* Al6Re (space group Cmcm), random distribution of rhenium vacancies, c = 6.1/100 per lattice site, or 43% relative to Re sites only, static ions, directional average: r2SCAN + Kubo-Greenwood on PBEsol geometries (remark: not checked against measurements; the perfect host distorts too) ρ_res 86.1 μΩ-cm, ratio of residual resistivity ρ0 to defect content 14 μΩ cm per % of sites
* gas-phase dissociative electron attachment e⁻ + AlMe2(OCH2CF3) → AlMe2⁻ + OCH2CF3: PBE0-D3(BJ)//ωB97X-D3(BJ) (remark: not checked against measurements) thermochemical threshold Eth(0 K) 4.13 eV
* PH2⁺ + OH⁻ channel in the electron-impact ion-pair dissociation of gas-phase PH2(OH): B2GP-PLYP-D3(BJ)//ωB97X-D3(BJ) (remark: not checked against measurements) thermochemical threshold Eth(0 K) 11.76 eV
* regular Si-O bond near the interface of SiO2 on the polar faces of 4H-SiC, 1.7 Å into the amorphous SiO2 from interface 1, the Si face, (0001), of 4H-SiC against SiO2, total charge 0, reaction: Si-O + H2 → Si-H + H-O: RPBE (remark: one path at one site in one model; not checked against measurements) forward barrier height 2.70 eV, barrier height for the reverse reaction 1.03 eV, ΔE_rxn 1.67 eV
* the aqueous cleavage of the Si-Si bond of Si(OH)-Si across the dimer of a nine-atom cage cut from Si(100) and capped with H (a cluster model of silicon) by HF, 3 further explicit waters, etchant at 1 mol/L, associative path: B3LYP-D4/C-PCM (remark: this method missed its lab check) rise in G at 25 °C evaluated between the same two points as the ωB97M-V barrier 72.5 kJ mol⁻¹
* the reaction Ru(CH3CH)Cp(CO)2* → RuCp(CO)2* + CH3CH* on Ru(10-11): optB88-vdW//rev-vdW-DF2 (remark: the same calculation in rev-vdW-DF2 missed its lab check; the barrier may be far too high, as the path may not begin at the reactant's lowest pose) Ea from the adsorbed reactant 0.72 eV
* pristine (010) facet of Pnma NiSi (smallest lattice constant b), surface Ni atom (bonded to H and 4 Si, and to Si of the adsorbate; 0.2 Å above the adsorbate-free surface's top heavy atom) beside intact adsorbed SiH2(NMe2)2, coverage = 0.89/nm2: RPBE ΔSCF on r2SCAN+rVV10 geometries (remark: its lab check passed, but had no case like this; the thin slab distorts; the surface is metastable, as it has a lower form; its calibration, in a metal, may not carry over) Ni 2p3/2 BE (vs. EF, one-point calibration to experiment) 853.64 eV
* 4H-SiC (space group P63mc), Ca on Si's site, in its lowest form at each charge: HSE06 hybrid DFT (remark: not checked against measurements) change in defect formation energy at -1.5% volumetric strain under hydrostatic deformation, charge state -2, Fermi level at the VBM 330 meV, change in defect formation energy at +1.5% volumetric strain under hydrostatic deformation, charge state -2, Fermi level at the VBM -325 meV, E_form(ε_biax = -2%) − E_form(ε_biax = 0), (001) plane, q = -2, EF = EV 707 meV, E_form(ε_biax = +2%) − E_form(ε_biax = 0), (001) plane, q = -2, EF = EV -1094 meV, strain-induced shift in formation energy for the lowest-energy defect orientation, uniaxial stress along [100], -1% strain, q = -2, EF = E_VBM 35 meV, strain-induced shift in formation energy for the lowest-energy defect orientation, uniaxial stress along [100], +1% strain, q = -2, EF = E_VBM -255 meV
* clean monoclinic HfO2(001), ordered monolayer of the carboxylic acid C5H10O2 (R-COOH → RCOO* + H*, R = butyl, H* on a surface anion), molecules packed at 2.53 per nm², 2 to a cell: optB88-vdW on rev-vdW-DF2 geometries (remark: not checked against measurements; includes a rearrangement of the surface) reaction energy per molecule relative to the uncoated surface and gas-phase molecules (negative = favorable) -3.09 eV
* fcc Pt, Cr substitutional: DFT (PBEsol) (remark: this method missed its lab check) elastic dipole P, with Pij = P δij (positive for expansion of the host) -4.8 eV
* clean W(110) surface, reaction Zr(NMe2)4 → Zr(NMe2)3* + NMe2* (Zr(NMe2)4 = tetrakis(dimethylamido)zirconium), lateral cell area 1.13 nm², under 10 Pa of gas: transition-state theory on optB88-vdW//r2SCAN+rVV10 (remark: r2SCAN+rVV10 missed its lab check on sticking probabilities; a higher saddle may lie on the way; crowded by its periodic images; the product can fall back, so it assumes a further step that takes 1 s; with estimated vibrations) log10 of the net rate per site in s⁻¹ at 150 °C, for this reaction in the absence of competing ones 3.8, log10 of the net rate per site in s⁻¹ at 250 °C, for this reaction in the absence of competing ones 3.2, log10 of the net rate per site in s⁻¹ at 350 °C, for this reaction in the absence of competing ones 2.7, log10 of the net rate per site in s⁻¹ at 450 °C, for this reaction in the absence of competing ones 2.3
* the reaction Rh(CH2CHCH2)3* → Rh(CH2CHCH2)2(CH2CHCH)* + H* on Rh(211): RPBE//rev-vdW-DF2 (remark: this method puts whole depositions too far uphill) reaction energy with each species adsorbed separately -0.36 eV